[DFT (PBEsol)] orthorhombic KTh₂N₃ [Immm, #71]: net magnetic moment μ = 0.0 μ_B/atom
[r2SCAN+rVV10] Ga5Sn2As7I2 [Imm2]: net magnetic moment μ = 0.0 μ_B/atom
[DFT (r2SCAN)] tetragonal SrTc₂Si₂ [I4/mmm, #139]: net magnetic moment μ = 0.0 μ_B/atom
[DFT (r2SCAN)] NaReN2 [R3m]: net magnetic moment μ = 0.0 μ_B/atom
[DFT (r2SCAN)] NaCl-type protactinium monocarbide: net magnetic moment μ = 0.0 μ_B/atom
[DFT (r2SCAN)] tetragonal CaNbOF₅ [I4mm, #107]: net magnetic moment μ = 0.0 μ_B/atom
[r2SCAN+rVV10] trigonal Lu₃H₂Br₄ [P3̄m1, #164]: net magnetic moment μ = 0.0 μ_B/atom
[DFT (r2SCAN)] tetragonal ZrNb₇ [P4/mmm, #123]: net magnetic moment μ = 0.0 μ_B/atom
[r2SCAN+rVV10] tetragonal Li₂PdPt [I4/mmm, #139]: net magnetic moment μ = 0.0 μ_B/atom
[DFT (r2SCAN)] cubic Ba₂ZnUO₆ [Fm3̄m, #225]: net magnetic moment μ = 0.0 μ_B/atom
[r2SCAN+rVV10] monoclinic indium selenide bromide [P2₁/m, #11]: net magnetic moment μ = 0.0 μ_B/atom
[DFT (r2SCAN)] hexagonal LuZnSi [P6̄m2, #187]: net magnetic moment μ = 0.0 μ_B/atom
[DFT (r2SCAN)] orthorhombic La₃Po₄ [Cmmm, #65]: net magnetic moment μ = 0.0 μ_B/atom
[r2SCAN+rVV10] rhombohedral potassium azide [R3̄m, #166]: net magnetic moment μ = 0.0 μ_B/atom
[DFT (r2SCAN)] Ba2Tl3Ga [P3m1]: net magnetic moment μ = 0.0 μ_B/atom
[DFT (r2SCAN)] orthorhombic BaInAsS [Cmc2₁, #36]: net magnetic moment μ = 0.0 μ_B/atom
[DFT (r2SCAN)] orthorhombic KPdH₂ [Cmcm, #63]: net magnetic moment μ = 0.0 μ_B/atom
[DFT (r2SCAN)] rhombohedral SrLuTe₂ [R3̄m, #166]: net magnetic moment μ = 0.0 μ_B/atom
[hybrid DFT (HSE06)] tetragonal HfNF [P4/nmm, #129]: net magnetic moment μ = 0.0 μ_B/atom
[DFT (PBEsol)] cubic CuTi₂S₄: net magnetic moment μ = 0.0 μ_B/atom
[DFT (r2SCAN)] tetragonal Hf₂OsSi₂ [P4/mbm, #127]: net magnetic moment μ = 0.0 μ_B/atom
[r2SCAN+rVV10] CdBr2F8 [P4/mcc]: net magnetic moment μ = 0.0 μ_B/atom
[DFT (r2SCAN)] orthorhombic BaCuSn₂ [Cmcm, #63]: net magnetic moment μ = 0.0 μ_B/atom
[DFT (r2SCAN)] cubic LaB₃C₃ [Pm3̄n, #223]: net magnetic moment μ = 0.0 μ_B/atom
[DFT (r2SCAN)] Ba2AlTaO6 [Fm-3m]: net magnetic moment μ = 0.0 μ_B/atom
[DFT (r2SCAN)] SrAl2O(BO3)2 [R32]: net magnetic moment μ = 0.0 μ_B/atom
[DFT (r2SCAN)] LiSb3O4Br2 [P1]: net magnetic moment μ = 0.0 μ_B/atom
[r2SCAN+rVV10] BaGa2Te4 [I422]: net magnetic moment μ = 0.0 μ_B/atom
[DFT (PBE)] KNi3Sn5 [P6/mmm]: net magnetic moment μ = 0.0 μ_B/atom
[DFT (r2SCAN)] tetragonal Ru₂RhPt₄H [I4/mmm, #139]: net magnetic moment μ = 0.0 μ_B/atom
[DFT (r2SCAN)] rhombohedral Cs₄CaF₆ [R3̄c, #167]: net magnetic moment μ = 0.0 μ_B/atom
[hybrid DFT (HSE06)] NbSbO4 [C2/c]: net magnetic moment μ = 0.0 μ_B/atom